DFT results

1. Cs3RbPd2Se4 [Cm]: vdW-DF-cx (remark: doubtful: it includes the strain energy of another functional's geometry) excess enthalpy over a mechanical mixture of Immm Rb2PdSe2 and Immm Cs2PdSe2 3.591 meV/atom
2. monoclinic CsRb3Pd2Se4 [#8]: vdW-DF-cx (remark: doubtful: it includes the strain energy of another functional's geometry) excess enthalpy over a mechanical mixture of Immm Rb2PdSe2 and Immm Cs2PdSe2 3.954 meV/atom